## AlAu₈ in C2/m, neutral point defect Cᵢ, 27-atom cell, Au-rich growth conditions
r2SCAN results
remark: doubtful: the cells may differ in a second way, such as a distortion that only some of them made, so their differences needn't come from the stated change
energy of formation: 3.4 eV